compound, case, method, remark, result
Si, "Tc on a lattice site (Tc_{Si}), total spin moment of 1 μB in the 0 charge state and 0 μB in the -1 charge state", DD-r²SCAN, "such barriers missed their lab check, and real ones can be far lower", "classical electron capture barrier at charge 0 from the configuration coordinate diagram 1.51 eV; electron capture barrier from Marcus theory (initial charge state 0) 1.60 eV; ΔE_b for h⁺ capture (Marcus), initial charge state -1 0.54 eV"
β-Si3N4, "Hf-O pair (Hf_{Si}–O_{i}), total spin moment of 0 μB in the 0 charge state and 1 μB in the -1 charge state", HISS, "a lower electronic state was found; one charge is never the lowest (negative U); the carrier changes its orbital on the way; one vibration describes it poorly; from an extrapolated curve; such barriers missed their lab check, and real ones can be far lower", classical electron capture barrier at charge 0 from the configuration coordinate diagram 0.13 eV
GaP, "P on the Ga site (P_{Ga}), total spin moment of 0 μB in the 0 charge state and 1 μB in the -1 charge state", r2SCAN, "such barriers missed their lab check, and real ones can be far lower", classical electron capture barrier at charge 0 from the configuration coordinate diagram 0.00 eV; electron capture barrier from Marcus theory (initial charge state 0) 0.00 eV
tetragonal GeO2, "Al on the Ge site (Al_{Ge}), total spin moment of 1 μB in the 0 charge state and 0 μB in the -1 charge state", DD-r²SCAN, "the carrier changes its orbital on the way; such barriers missed their lab check, and real ones can be far lower", classical electron capture barrier at charge 0 from the configuration coordinate diagram 1.17 eV